First-principles data

1. polar o-phase (Pca21) Hf₀.₅Zr₀.₅O₂ (110) film with 8 layers of metal ions and vacuum on both sides, polar axis c, Hf and Zr in alternate planes, with 3 × (O replaced by 2 F) on each face per 37 Å² cell: r2SCAN+rVV10 (remark: not checked against measurements; it may have no barrier to the lower form; only metastable) mean bond length of F bound to 1 cation (at the surface) 1.88 Å, mean Bader charge of F bound to 1 cation (at the surface) -0.65 e, mean bond length of F bound to 2 cations (at the surface) 2.14 Å, mean Bader charge of F bound to 2 cations (at the surface) -0.75 e, mean bond length of F bound to 3 cations (at the surface) 2.26 Å, mean Bader charge of F bound to 3 cations (at the surface) -0.77 e